Computed values

crystal & space group & functional & atomic volume [A^3/atom] \\
\hline
rhombohedral K4Dy3BiSe8 & R-3m & DFT (r2SCAN) & 29.3 \\
rhombohedral Li17Mg5Pd7Ge7Te4 & R3m & r²SCAN+rVV10 & 16.4 \\